Simulation summary

[transition-state theory on ωB97M-V//r2SCAN+rVV10] α-cristobalite SiO2(101) with 4.9 F per nm², ligand transfer F* + AlH(CH3)2 → H* + AlF(CH3)2, which hands H to a top Si atom (originally bonded to 3 O and 1 F), 1.63 nm² cell (remark: r2SCAN+rVV10 missed its lab check on barriers; a higher saddle may lie on the way): log10 of the rate in s⁻¹ at which a free site reacts over the barrier with the gas at 1 Torr, 150 °C = 3.6, log10 of the rate in s⁻¹ at which a free site reacts over the barrier with the gas at 1 Torr, 250 °C = 3.1, log10 of the rate in s⁻¹ at which a free site reacts over the barrier with the gas at 1 Torr, 350 °C = 2.8, log10(k/s⁻¹) from the adsorbed state at 150 °C = 9.5, log10(k/s⁻¹) from the adsorbed state at 250 °C = 10.0, log10(k/s⁻¹) from the adsorbed state at 350 °C = 10.4